RPBE//rev-vdW-DF2 gives the reaction Al(C2H5)2(EtCp)* → Al(C2H5)2* + (EtCp)* on Al-terminated NiAl(100) (remark: this method puts whole depositions too far uphill; an adsorbate's ring lies on the surface, and has nearly left its metal) a ΔE_rxn (species adsorbed separately) of -1.01 eV.